{"compound": "(10-11)-oriented Ti₂InN surface", "space_group": "No. 194", "method": "DFT (r2SCAN)", "work function [eV]": 4.0}
{"compound": "(001)-oriented HfMn₂B₄ surface", "space_group": "No. 71", "method": "DFT (r2SCAN)", "work function [eV]": 3.8}
{"compound": "(021)-oriented ScTi₂N surface", "space_group": "No. 65", "method": "DFT (r2SCAN)", "work function [eV]": 3.2}
{"compound": "(001)-oriented Zr₇N₈ surface", "space_group": "No. 63", "method": "DFT (r2SCAN)", "work function [eV]": 3.6}
{"compound": "(112)-oriented Co₃Ni surface", "space_group": "No. 139", "method": "DFT (r2SCAN)", "work function [eV]": 5.0}
{"compound": "(10-11)-oriented CoPd₃S surface", "space_group": "No. 167", "method": "DFT (r2SCAN)", "work function [eV]": 4.9}
{"compound": "(100)-oriented tungsten dioxydiiodide surface", "space_group": "No. 15", "method": "r2SCAN+D4", "work function [eV]": 5.4}
{"compound": "(001)-oriented RbCdInBi₂ surface", "space_group": "No. 10", "method": "r2SCAN+rVV10", "work function [eV]": 1.5}